Calculated properties

[r2SCAN+U] Ni2CrV3(PO4)6 (P1, triclinic): average volume of nickel atoms by Bader partitioning = 10.3 Å3, average volume of chromium atoms by Bader partitioning = 7.5 Å3, average volume of vanadium atoms by Bader partitioning = 7.1 Å3, average volume of phosphorus atoms by Bader partitioning = 2.8 Å3, average volume of oxygen atoms by Bader partitioning = 14.7 Å3
[r²SCAN] SrGa2P2 (P2/m, monoclinic): DOS effective mass m_d* of the conduction band = 0.60 m0, effective conduction band density of states (300 K) = 1.2e+19 cm^-3, energy of the next conduction band above the lowest one = 0.17 eV, valence-band hole effective mass = 0.43 m0, m*_DOS,h = 0.51 m0, valence band effective density of states N_v at 300 K = 9.2e+18 cm^-3
[r²SCAN] Zr3Rh2PdZnAl2 (Amm2, orthorhombic): Zr 4d projected DOS at the Fermi level (states/eV per Zr atom) = 0.67, Rh 4d projected DOS at the Fermi level (states/eV per Rh atom) = 0.31, Pd 4d projected DOS at the Fermi level (states/eV per Pd atom) = 0.17, Zn 3d projected DOS at the Fermi level (states/eV per Zn atom) = 0.008, Al 3p projected DOS at the Fermi level (states/eV per Al atom) = 0.48
[r2SCAN+U] CuNb2O6 (C2, monoclinic): average volume of copper atoms by Bader partitioning = 8.6 Å3, average volume of niobium atoms by Bader partitioning = 9.2 Å3, average volume of oxygen atoms by Bader partitioning = 12.2 Å3